Simulation summary

[PBEsol] Ca3LaPd4 [P4/mmm], Y substituting for La, 1 in 4: substitutional energy = -0.3 eV
[PBEsol] ordered Ta0.25Nb0.75As0.5P0.5 [C2, #5], Pb-on-As substitution (site 2 of 2), 1 in 8: substitutional energy = 3.5 eV
[PET-OMat-S (machine-learned potential)] CoAu2In2 [P3m1, #156], Li-on-Au substitution (11-fold site), 1 in 12: substitutional energy = -0.2 eV
[HSE06] AgNO3 [R-3c], Cd substituting for Ag, 1 in 6 (remark: doubtful: it includes the strain energy of another functional's geometry): substitutional energy = 0.1 eV
[r2SCAN] Cs3ZnH5 [I4/mcm, #140], B-on-Zn substitution, 1 in 4: substitutional energy = 0.8 eV
[SevenNet-0 (machine-learned potential)] VMo3 [Fm-3m], Nb substituting for V, 1 in 8: substitutional energy = 0.3 eV
[r2SCAN] BeZn3Te4 [P-43m, #215], I-on-Te substitution, 1 in 16: substitutional energy = 1.9 eV
[r2SCAN] ordered Ge0.2Si0.8 [I4_1/amd, #141], Sn-on-Ge substitution, 1 in 10: substitutional energy = 0.6 eV
[PBEsol] Hf2CSb [R-3m, #166], B-on-C substitution, 1 in 7: substitutional energy = 0.5 eV
[HSE06] wurtzite-derived Mg2PN3, Co-on-P substitution, 1 in 6: substitutional energy = 5.8 eV
[LDA] NaHf2N3 [P-3m1, #164], K-on-Na substitution, 1 in 4 (remark: doubtful: it includes the strain energy of another functional's geometry): substitutional energy = 0.6 eV
[MACE-MPA-0 (machine-learned potential)] MgCd2O3 [Cmc2_1, #36], Zn-on-Cd substitution, 1 in 12: substitutional energy = -0.7 eV
[r2SCAN] HfCo2Al5 [I4/mmm, #139], Au-on-Co substitution, 1 in 8: substitutional energy = 0.7 eV
[r2SCAN+rVV10] chalcopyrite CuGaS2 [I-42d], Fe substituting for Ga, 1 in 8: substitutional energy = 0.9 eV
[r2SCAN] Al2BP2As [P3m1], Si substituting for Al (site 4 of 4), 1 in 16: substitutional energy = 1.5 eV
[SevenNet-l3i5 (machine-learned potential)] ordered Hf0.75Ti0.25O2 [Pm, #6], Nb-on-Hf substitution (site 3 of 3), 1 in 12: substitutional energy = 3.1 eV
[r2SCAN] CsIn3 [F222, #22], Sn-on-In substitution (6-fold site), 1 in 18: substitutional energy = 0.4 eV
[LDA] MgAg2GaF7 [Imma], Cl substituting for F (next to 1 Ga), 1 in 28 (remark: doubtful: it includes the strain energy of another functional's geometry): substitutional energy = 1.3 eV
[BLYP] Cu2Al3 [P-3m1, #164], Cd-on-Cu substitution, 1 in 12 (remark: doubtful: it includes the strain energy of another functional's geometry): substitutional energy = 1.8 eV
[r2SCAN] NiAs-type PtSn [P63/mmc], Lu substituting for Pt, 1 in 16 (remark: doubtful): substitutional energy = 1.3 eV
[SevenNet-0 (machine-learned potential)] Sr3Sn2O7 [Cmcm, #63], Au-on-Sn substitution, 1 in 4 (remark: doubtful: the cell's symmetry or starting geometry may have kept it from a lower structure): substitutional energy = 5.9 eV
[PBEsol] Ra2ZrSnO6 [Fm-3m, #225], K-on-Ra substitution, 1 in 8: substitutional energy = 4.1 eV
[r2SCAN] Zr6RuTe2 [P31m, #157], S-on-Te substitution, 1 in 6: substitutional energy = -0.6 eV
[PET-OMAD-S (machine-learned potential)] TaNbMo5P7 [P3m1, #156], Cl-on-P substitution (site 2 of 7), 1 in 21: substitutional energy = 2.2 eV
[PBEsol] La3SnO3 [C2/m], In substituting for Sn, 1 in 4 (remark: doubtful): substitutional energy = 0.6 eV
[PBEsol] Pt2NiCu3 [C2/m], Pd substituting for Pt, 1 in 12: substitutional energy = 0.2 eV
[MACE-MPA-0 (machine-learned potential)] CoAlCl6, Ge-on-Co substitution in a sheet, 1 in 4: substitutional energy = -0.8 eV
[HSE06] InAlO3 [R3, #146], Zn-on-Al substitution (site 2 of 2), 1 in 8 (remark: doubtful: it includes the strain energy of another functional's geometry): substitutional energy = 6.6 eV
[HSE06] CaFe2Si2 [I4/mmm, #139], Al-on-Si substitution, 1 in 10 (remark: doubtful: it includes the strain energy of another functional's geometry): substitutional energy = 0.9 eV
[r2SCAN] A15 V3Si [Pm-3n], Ru substituting for V, 1 in 24: substitutional energy = -1.1 eV
[r2SCAN+rVV10] delafossite AgInO2 [R-3m], Te substituting for In, 1 in 7: substitutional energy = 4.0 eV
[MS1] Cu2SnTe3 [Cm, #8], Mg-on-Cu substitution, 1 in 10 (remark: doubtful: it includes the strain energy of another functional's geometry): substitutional energy = -1.0 eV